Calculated properties

Compound & Space group & Case & Functional & Result \\
\hline
orthorhombic K$_2$Li$_2$SnTe$_4$ & Fmm2, orthorhombic & - & HSE & calculated direct band gap 1.925 eV; direction-averaged hole mass m$_h$ (harmonic mean) 0.625 m0 \\
orthorhombic MgCdZn$_3$Te$_5$ & Imm2, orthorhombic & (010) facet, film thickness 8.8 Å & HSE & calculated direct band gap 2.627 eV \\